DFT results

Compound & Space group & Functional & Density of states within about 0.4 eV of the Fermi level [states/eV per atom] \\
\hline
Ti$_2$WHfO$_8$ & Cm & r2SCAN & 0.315 \\